Simulation summary

| Formula | Symmetry | System | Theory | Remark | Result |
|---|---|---|---|---|---|
| L21 LuCu2In | - | applied [110]–[001] shear of +1.5% | DFT-LDA | - | density of states within about 0.2 eV of the Fermi level 0.332 states/eV per atom; mean Fermi velocity 7.176 10⁵ m/s |
| B2 ZrRu | - | (001) plane strained biaxially by +1.2% | GGA-PBEsol | - | density of states within about 0.2 eV of the Fermi level 0.319 states/eV per atom; mean Fermi velocity 6.652 10⁵ m/s; energy relative to the unstrained cell 5.756 meV/atom; mean in-plane stress, positive in tension 4.579 GPa |
| rhombohedral Co1 Fe1 Si4 | #166 | uniaxial [1-100] strain of +1.2% | GGA-PBEsol | - | density of states within about 0.2 eV of the Fermi level 0.587 states/eV per atom; energy relative to the unstrained cell 0.659 meV/atom; uniaxial stress, positive in tension 1.651 GPa |
| cubic fluorite SnO2 | - | - | PW91 | doubtful | density of states within about 0.2 eV of the Fermi level 0.010 states/eV per atom |
| monoclinic Cr1 P8 Ta1 | #5 | (001) plane strained biaxially by -1% | RPBE | - | density of states within about 0.2 eV of the Fermi level 0.251 states/eV per atom |
| LiAg2Cd | Fm-3m | on the lattice of ScAg2Cd | WC | - | density of states within about 0.2 eV of the Fermi level 0.324 states/eV per atom; mean Fermi velocity 11.21 10⁵ m/s |
| tetragonal La3 Si2 | #127 | - | GGA-PBEsol | - | density of states within about 0.2 eV of the Fermi level 1.147 states/eV per atom |
| Ag6PAs | P4/mmm | - | GGA-PBEsol | - | density of states within about 0.2 eV of the Fermi level 0.323 states/eV per atom |